transition-state theory on rev-vdW-DF2//r²SCAN+rVV10 (no better than guessing on published processes) predicts that the initial uptake of MoOCl4 after the inhibitor butanal (100 Pa; a layer with a one-molecule gap in each cell wherever it stays) on bare W(110) versus amorphous SiO2 with 4.1 OH per nm² (precursor at 10 Pa) (remark: this method missed its lab check on sticking probabilities; first steps on ideal surfaces, not a film's selectivity; one patch of a glass that a learned potential made; the slab has a lower form; this approach missed its lab check on selectivity; uptake on W(110) may be too high) has a log10 of the uptake rate on W(110) over that on SiO2 (250 °C) of 2.3, a log10 of the uptake rate on W(110) over that on SiO2 (400 °C) of 2.9 and a log10 of the uptake rate on W(110) over that on SiO2 (550 °C) of 3.2.